DFT results

| crystal | symmetry | theory | formation energy per atom [eV atom⁻¹] |
|---|---|---|---|
| HfSnO$_{4}$ | P$\bar{4}$m2, No. 115 | DFT-PBEsol | -2.64 |